Q: What does HISS give for a Rh interstitial defect (Rh$_{\mathrm{i}}$) in m-hafnium(IV) oxide (spin magnetic moments of 1 and 0 μB in charge states +4 and +3, respectively) (remark: an unsure charge correction; such values missed their lab check)?
A: The vertical photoluminescence energy for electron capture at charge +4 is 5.20 eV.

Task: estimate the DD-r2SCAN result for Mg substituting for Si paired with a H interstitial defect (Mg$_{\mathrm{Si}}$–H$_{\mathrm{i}}$) in α-quartz silicon(IV) oxide (P3$_{2}$21, no. 154) (spin magnetic moments of 1 and 0 μB in charge states +2 and +1, respectively) (remark: it has rearranged away from the named sites; the same atoms are lower as another defect; such values missed their lab check).
Answer: vertical photoluminescence energy for electron capture at charge +2 6.58 eV, vertical optical ionization energy, electron to the conduction band, initial charge state +1 10.03 eV, vertical optical emission energy, defect to valence band, charge +1 before capture 0.55 eV and vertical optical transition energy for hole ionization at q = +2 4.00 eV